At the DFT-HSE06 level, a substitutionally disordered alloy of CuAlxIn1−xS2 (x = 0.875) [I-42d, #122] shows a calculated band gap with spin-orbit coupling of 2.71 eV and a calculated gap bowing of 1.79 eV.
At the DFT-HSE06 level, a random alloy of MoSe1.767Te0.233 [P63/mmc] shows a calculated band gap with spin-orbit coupling of 1.37 eV, a calculated least direct gap of 1.75 eV and a calculated gap bowing of -0.14 eV.